r2SCAN run on In6WO12 in R-3 finished: shear modulus G = 70 GPa, elastic modulus (E) = 184 GPa
r2SCAN run on TiIrSbO6 in P42nm finished: shear modulus G = 86 GPa, elastic modulus (E) = 231 GPa
r2SCAN+D4 run on GaSiSe in P-3m1 finished: shear modulus G = 25 GPa, elastic modulus (E) = 61 GPa
r2SCAN run on TlCuCd2Sb2Se4S2 in I-4 finished: shear modulus G = 13 GPa, elastic modulus (E) = 33 GPa
r2SCAN run on Sc6O5N in P4/mmm finished: shear modulus G = 124 GPa, elastic modulus (E) = 307 GPa
r2SCAN+rVV10 run on ordered InAs0.2P0.8 in Cmc21 finished: shear modulus G = 32 GPa, elastic modulus (E) = 84 GPa
r2SCAN run on AgScHfO4 in Pnma finished: shear modulus G = 53 GPa, elastic modulus (E) = 142 GPa
r2SCAN+rVV10 run on Mg6Be24Se25S5 in Pm finished: shear modulus G = 56 GPa
r2SCAN run on monoclinic lutetia in C2/m finished: shear modulus G = 77 GPa, elastic modulus (E) = 202 GPa [experimental value: Lu2O3 (Ia-3): Young's modulus 178 GPa (ceramic); Lu2O3 (Mn2O3 type, Ia-3): shear modulus 69.31 GPa (polycrystal, 293 K, 96% dense, resonance)]
r2SCAN+rVV10 run on In4Bi3 in P21/m finished: shear modulus G = 20 GPa, elastic modulus (E) = 53 GPa
r2SCAN run on MgBe13Te14 in P3 finished: shear modulus G = 38 GPa, elastic modulus (E) = 93 GPa
r2SCAN run on Ca3LaO4 in I4132 finished: shear modulus G = 69 GPa, elastic modulus (E) = 172 GPa
r2SCAN+U run on Fe2O(PO4) in C2/c finished: shear modulus G = 69 GPa, elastic modulus (E) = 183 GPa
r2SCAN run on Ni2Be3Si in R3m finished: shear modulus G = 111 GPa, elastic modulus (E) = 277 GPa
r2SCAN+U run on Na4NiO3 in Cc finished: shear modulus G = 20 GPa, elastic modulus (E) = 54 GPa
r2SCAN+rVV10 run on BeSnP2 in I-42d finished: shear modulus G = 55 GPa, elastic modulus (E) = 135 GPa